formula & symmetry & case & functional & remark & result \\
\hline
Zr3NbAl12 & P4mm & neutral Zr-on-Al antisite (site 1 of 8), 64-atom cell, from the pure elements & HSE06 & doubtful: it includes the strain energy of another functional's geometry & formation energy 0.83 eV \\
monoclinic In$_{8}$N$_{5}$P$_{3}$ & Pm & - & HSE06 & - & density of states within about 0.4 eV of the Fermi level 0.051 states/eV per atom \\
WMo3S6Se2 & Imm2 & neutral S vacancy (site 2 of 3), 24-atom cell & HSE06 & - & calculated widest gap near the Fermi level 0.858 eV; calculated gap between filled and empty levels 0.858 eV \\
Mg2TiSiN4 & Pmn21 & neutral Cu interstitial, 32-atom cell, from the pure elements & MACE-MPA-0 (machine-learned potential) & - & formation energy 2.99 eV \\
YMn2Si2 & I4/mmm & - & PBEsol & - & magnetic moment 0.68 μB/atom \\
monoclinic WMoS$_{2}$Se$_{2}$ & P2/m & two-dimensional crystal, 2L & PBEsol+DMFT & - & largest lasting moment of a d shell in the paramagnet 0.044 μB; largest instantaneous moment of a d shell 1.729 μB \\
monoclinic Pt$_{5}$Cu(100) & C2/m & slab thickness = 17.4 Å & MS1 & - & density of states within about 0.2 eV of the Fermi level 1.196 states/eV per atom \\
Sc4RuAg3 & P4/mmm & (110) surface, 4.6 Å film & r²SCAN & - & work function 3.54 eV \\
B2 ScIr & Pm-3m & - & SCAN+rVV10 & - & calculated band gap 0.00 eV \\
beta′-Mg$_{9}$Si$_{5}$ & - & Pt substituting for Si (PtSi) (site 3 of 3), 1/10 substitution & r²SCAN & - & lattice constant a 7.218 Å; lattice constant c 11.93 Å; mean distance from the doped site to its 9 nearest neighbours 2.749 Å; change in volume per atom -0.823 % \\
Ag4Hf2S4TeSe & Cm & - & HSE06 & - & energy of mixing from Ag2HfS2Se and Ag2HfS2Te in the C2/m structure 9.660 meV/atom \\
alpha-cristobalite GeO2 & P41212 & Na substituting for Ge, 1 in 8 & MGGAC & - & net spin moment of the cell 1.001 μB; largest spin moment on one atom 0.450 μB \\
rhombohedral In$_{2}$S$_{2}$Se & R-3m & - & HSE06+D3 & - & calculated smallest direct gap 1.481 eV; hole mass (harmonic mean over directions) 0.858 m_e \\
cubic HfPtNiZn & F-43m & neutral antisite Zn on the Pt sublattice (ZnPt), 32-atom cell, chemical potentials of the pure elements & r²SCAN & - & formation energy 1.64 eV \\
tetragonal Ta$_{4}$NbW(110) & P4/mmm & slab thickness = 9.2 Å & r²SCAN & - & mean distance to the nearest neighbour 2.725 Å; distance between the film's outermost nuclei 6.866 Å; shortest distance between two atoms 2.678 Å \\
tetragonal Pd$_{12}$Zn$_{3}$Bi & P4/mmm & Cu substituting for Zn (CuZn) (site 2 of 2), 1/6 substitution & r²SCAN & - & substitution energy 1.09 eV \\